Computed values

adsorbate-free AlAs(110), reaction N (adatom) + As (top layer) → N (top layer) + As (adatom) (an adatom's exchange into the top layer), A = 1.36 nm² per surface cell
functional: RPBE//r2SCAN+rVV10
remark: not checked against measurements; a lower path may exist
activation barrier: 0.23 eV
reverse barrier: 1.50 eV

dissociative electron attachment to gas-phase CoFCl yielding CoF⁻ + Cl
functional: r2SCAN-D4//ωB97X-D3(BJ)
remark: not checked against measurements
thermochemical threshold energy at 0 K: 2.79 eV